Computed values

Q: What does r2SCAN on HSE06 geometries give for a Ge–Zn defect pair (Ge_Al–Zn_Al) in wurtzite aluminum nitride in P6_3mc, No. 186 (charge -1, spin 1/2, about C1 symmetry, nucleus: Al with 4 N at 1.89 to 1.90 Å, 5.22 Å from the atom with the most spin) (remark: this charge is never the stable one; the isotropic part lacks core polarization)?
A: The ²⁷Al isotropic hyperfine coupling constant is 14.1 MHz and the axial part b of the aluminum-27 hyperfine interaction (A∥ = A_iso + 2b) is 0.44 MHz.